DFT results

We ran r²SCAN+rVV10 on fcc Ag(111) covered by trigonal V6C5(0001) and found that its work of interfacial separation is 2.87 J m⁻², its smallest cross-interface atomic separation is 2.21 Å and its contact potential across the interface is 1.01 eV.